r²SCAN gives Cd at the vanadium position in wolframite-type InVO<sub>4</sub> (P2/c) (sublattice concentration 1/4) a lattice constant a of 4.840 Å, a lattice constant b of 5.667 Å, a lattice constant c of 5.106 Å, a mean distance from the doped site to its 6 nearest neighbours of 2.195 Å and a change in volume per atom of 5.722 %. r²SCAN predicts that Ta<sub>2</sub>NbAl<sub>9</sub> (I4/mmm) has a lattice constant a of 3.835 Å and a lattice constant c of 25.58 Å. r²SCAN predicts that As substituting for Si (site 2 of 2) in Ti10Ge3Si3 (Amm2) (1 in 6) has a lattice constant a of 5.156 Å, a lattice constant b of 12.99 Å, a lattice constant c of 7.503 Å, a mean distance from the doped site to its 11 nearest neighbours of 2.757 Å and a change in volume per atom of 0.187 %. r²SCAN gives CaRu<sub>2</sub>O<sub>6</sub> (P-31m) a lattice constant a of 5.211 Å and a lattice constant c of 4.786 Å. r²SCAN gives Ru substituting for Sn (10-fold site) in Pt2Sn3 (P63/mmc) (16.7% Ru) a lattice constant a of 4.254 Å, a lattice constant c of 13.21 Å, a mean distance from the doped site to its 10 nearest neighbours of 2.933 Å and a change in volume per atom of -4.154 %. r²SCAN gives Zr<sub>4</sub>AuAs (P4/mcc) a lattice constant a of 6.652 Å, a lattice constant c of 5.563 Å, a density of 8.592 g/cm³, a mean distance to the nearest neighbour of 2.824 Å and a shortest distance between two atoms of 2.781 Å. r²SCAN predicts that Ta<sub>2</sub>NiSi<sub>2</sub> (C2/m) has a lattice constant a of 8.483 Å, a lattice constant b of 5.015 Å, a lattice constant c of 3.620 Å, a density of 11.37 g/cm³, a mean distance to the nearest neighbour of 2.407 Å and a mean distance from Ta to its 15 nearest neighbours of 2.898 Å. r²SCAN gives Au at the Cu position (site 4 of 5) in CoCu<sub>7</sub> (P2/m) (sublattice concentration 1/28) a lattice constant a of 4.411 Å, a lattice constant b of 2.541 Å, a lattice constant c of 8.462 Å, a mean distance from the doped site to its 12 nearest neighbours of 2.604 Å and a change in volume per atom of 1.832 %.